First-principles data

Y4Co3Ga16 in P4/mmm (r2SCAN-optimized geometry) was studied in HSE06, where its v_F (Fermi-surface average) equals 7.04 ×10⁵ m/s.
the (201) twin boundary in C54 TiSi2 (in the a<b<c setting) was studied in PBEsol + Landauer transport (remark: the same calculation in r2SCAN missed its lab check on pure metals' clean boundaries), where its resistance-area product equals 2.31 fΩ m², its average reflection probability R equals 60.4 % and its Landauer conductance per unit cross-sectional area equals 0.2618 ×10¹⁵ S/m².
Within r²SCAN, H at the coincidence boundary between Mo (110) and Ti (0001) (energetically most stable site, one solute per 1.05 nm², matched 15:14 in surface cells, 0.4° rotated, Ti at 1.4% and -0.6% strain) (remark: an idealized interface, with no sites tried inside the Ti; the partner has distorted) is found to have a closest H-Ti separation at the solute atom of 1.87 angstrom, a Hirshfeld magnetic moment of the H solute of 0.00 μ_B and a volume of the Voronoi polyhedron around the H solute of 10.5 Å³.
Ag2ScAl in Fm-3m (r2SCAN-optimized geometry) was studied in PBEsol + Boltzmann transport with a constant mean free path (remark: the same calculation in r2SCAN missed its lab check), where its initial slope dρ_H/dB of the ordinary Hall resistivity at 295 K (negative if electron-like) equals 2.85 ×10⁻¹⁰ m³/C.